crystal	space group	functional	orientationally averaged effective hole mass (harmonic average) [mₑ]
CaLaAgTe3	P21/m	rSCAN	0.443